DFT results

## H-terminated Si(111) (one H per top-layer Si atom), surface Si atom (bonded to 3 Si, and to C of the adsorbate; level with the adsorbate-free surface's top heavy atom) beside reacted CH2 (turned into CH3 (with H from the slab, on Si)), adsorbate coverage of 0.87 per nm²
PBEsol ΔSCF on r²SCAN+rVV10 geometries results
remark: other products may be lower
Si 2p3/2 binding energy (referenced to the vacuum level of the adsorbate-free surface, calibrated to one measured line): 104.28 eV
Si 2p3/2 CLS relative to the substrate component: 0.15 eV